Computed values

baddeleyite (zirconia), nearest-neighbor Y_Zr–Nb_Zr pair, lowest-energy structure taken separately for each charge; DFT (r2SCAN) (remark: not checked against measurements); trace of the relaxation volume tensor for q = -1, E_F at the VBM: 4.8 Å³; relaxation volume at charge -1, Fermi level at the bottom of the conduction band: 4.7 Å³